Simulation summary

GdCsSe2 (space group P6_3/mmc), constrained to the CsGdS2 lattice by HSE -> magnetic moment 1.8 μB/atom
Zn4S2SeTe (space group C2) by GGA-PBEsol (remark: doubtful: it relaxed to a cell whose proportions differ from the given one's by over 8%) -> volume 22 Å^3/atom
Zr2NbCo2 (space group Immm) by PET-OMat-S (machine-learned potential) -> lowest optical-branch frequency at the BZ center (negative for an imaginary mode) 98.19 1/cm
YMn3Ga9 (space group C2/m) by r²SCAN -> near-Fermi-level density of states (DOS, window half-width ≈ 0.4 eV) 0.428 states/eV per atom, spin polarization around the Fermi energy -25.87 %, maximum site-projected spin moment 3.236 μB
Sc2FeC2 (space group C2/m) by PET-OMat-S (machine-learned potential) -> volume 13 Å^3/atom
PdPt4FeP (space group P4/mmm) by SevenNet-0 (machine-learned potential) -> Voigt–Reuss–Hill shear modulus 51.12 GPa, VRH Young's modulus 141.4 GPa, second-order elastic constant C11 265.1 GPa, second-order elastic constant C12 192.6 GPa, second-order elastic constant C13 163.7 GPa, second-order elastic constant C33 244.3 GPa
SiGe (space group P-6m2), +1.5% biaxial strain in the (10-10) plane by GGA-PBEsol -> calculated electronic band gap 0.2 eV; vs observed: Si0.5Ge0.5 (alloy, amorphous): optical gap = 1.43 eV (film, hydrogenated a-Si,Ge:H, about 50 at.% Ge, magnetron sputtered, Tauc plot)
Cu2CaSiTe3S (space group Pc) by GGA-PBEsol -> calculated electronic band gap 1.3 eV
KFeO6Cl (space group P312), at 5 GPa by GGA-PBEsol -> magnetic moment 0.2 μB/atom
B5AlP5As (space group P3m1) by PET-OMAD-S (machine-learned potential) -> enthalpy of formation -0.2 eV/atom
Sr3CdSb2O9 (space group P-3m1) by HSE -> crystallographic density D_x 6.146 g/cc, average nearest-neighbor distance ⟨d_NN⟩ 2.150 Å, unit-cell parameter a 5.764 Å, unit-cell edge length c 7.163 Å, average of the 6 shortest interatomic distances from the Cd site 2.195 Å
Cu4NpO5 (space group I4/m) by GGA-PBEsol -> volume 10 Å^3/atom